Task: estimate the DFT-r2SCAN result for Rh5In6 (Immm, no. 71).
Answer: DOS at the Fermi level 0.39 per eV per atom

Task: estimate the DFT-r2SCAN result for HfCrAl6 (P4/mmm, no. 123).
Answer: DOS at the Fermi level 0.26 per eV per atom

Q: What does DFT-r2SCAN give for Hf2Ti3Bi2 (C2/m)?
A: The DOS at the Fermi level is 0.50 per eV per atom.

Q: What does DFT-r2SCAN give for Ba2MoN3 (Cmce, no. 64)?
A: The DOS at the Fermi level is 0.37 per eV per atom.

Q: What does DFT-r2SCAN give for Ca2MgSn5 (Pbam, no. 55)?
A: The DOS at the Fermi level is 0.42 per eV per atom.

Task: estimate the DFT-r2SCAN result for MgNiPt4Ga2 (P4/mmm, no. 123).
Answer: DOS at the Fermi level 0.21 per eV per atom

Q: What does DFT-r2SCAN give for Y5MgAg4 (P4/mmm)?
A: The DOS at the Fermi level is 0.69 per eV per atom.

Task: estimate the DFT-r2SCAN result for delta1-molybdenum mononitride.
Answer: DOS at the Fermi level 0.53 per eV per atom